Computed values

Formula & Symmetry & Theory & Remark & Result \\
\hline
trigonal GeSi6C & No. 156 & AM05 & - & electronic DOS in a window of about ±0.2 eV centered on the Fermi energy 0.104 states/eV per atom \\
triclinic AlPOS3 & No. 1 & HSE06 & doubtful & effective mass of electrons 0.87 m₀ \\
monoclinic Sr2CaSnTe2Se2 & No. 10 & N12 & - & computed direct band gap 1.705 eV \\
rhombohedral CaLa2ZrO6 & No. 146 & r²SCAN & - & elastic modulus C33 126.1 GPa; elastic modulus C44 56.13 GPa; νH 0.283; longitudinal sound speed in the polycrystalline material 5.821 km s⁻¹; transverse acoustic velocity vT in polycrystalline form 3.201 km s⁻¹; θD^el 430.8 K \\